Calculated properties

orthorhombic Rb2H2SeO2Cl4 (Cmc21, #36), S dopant on an O site (S_O) (3-fold site), 1 in every 8 substituted
functional: DFT (r2SCAN)
substitution energy E_sub: 1.96 eV

Sc4Ge2O (I4/mmm), In substituting for Ge, 1 in 10
functional: r2SCAN+SOC
remark: doubtful: it includes the strain energy of another functional's geometry
substitution energy E_sub: 1.05 eV

orthorhombic Ba2CdSe3 (Pnma, #62), Bi dopant on a Cd site (Bi_Cd), 1 in every 8 substituted
functional: DFT (r2SCAN)
remark: doubtful
substitution energy E_sub: 2.53 eV

rhombohedral AgInSe2 (R-3m, #166), Au dopant on an In site (Au_In), 1 in every 7 substituted
functional: r2SCAN+rVV10
substitution energy E_sub: 1.80 eV

ZnIn4Ga5 (P1), Cd substituting for Ga (site 1 of 5), 1 in 15
functional: DFT (PBEsol)
substitution energy E_sub: 0.26 eV

D022 TaPd3 (I4/mmm, #139), Ag dopant on a Ta site (Ag_Ta), 1 in every 9 substituted
functional: r2SCAN+rVV10
remark: doubtful: it includes the strain energy of another functional's geometry
substitution energy E_sub: 1.64 eV

tetragonal MgLa3Al2 (P4/mmm, #123), Zn dopant on an Al site (Zn_Al), 1 in every 8 substituted
functional: DFT (PBEsol)
substitution energy E_sub: 0.06 eV

trigonal Zr6FeSi2 (P31m, #157), Zn dopant on a Si site (Zn_Si), 1 in every 6 substituted
functional: hybrid DFT (HSE06)
substitution energy E_sub: 1.65 eV